Calculated properties

CaSnSe2 [R-3m] (in the unit cell of SrSnSe2) was studied in PBEsol, where its mean distance to the nearest neighbour equals 3.040 Å and its mean distance from the Ca site to its 6 nearest neighbours equals 3.026 Å.

Within MS2, TiPtAuLi [I-4m2] is found to have a density of states within about 0.2 eV of the Fermi level of 0.625 states/eV per atom and a mean Fermi velocity of 5.423 10⁵ m/s.

PbSnSeS [Pmm2] was studied in r2SCAN (remark: without LO-TO splitting), where its highest zone-center phonon equals 203 cm-1.

Zn5Se4Te [Imm2] was studied in HSE06, where its theoretical band gap equals 2.0 eV.

Within PBEsol, CdAlAsSe [R3m] is found to have a volume of 25 Å³/atom.

Within HSEsol, TiNb5N6 [P-62m] is found to have a theoretical band gap of 0.0 eV.

AlB2N3 [P3m1] (+2% biaxial strain in the (11-20) plane) was studied in r2SCAN, where its energy relative to the unstrained cell equals 12.27 meV/atom and its mean in-plane stress, positive in tension equals 13.19 GPa.

Sc2ZnTiO6 [R-3] was studied in HSE06, where its theoretical smallest direct gap equals 4.803 eV, its hole mass (harmonic mean over directions) equals 1.073 m_e, its shear modulus (Hill average) equals 73.56 GPa, its Young's modulus (Hill average) equals 191.0 GPa, its elastic constant C11 equals 294.2 GPa and its elastic constant C12 equals 147.1 GPa.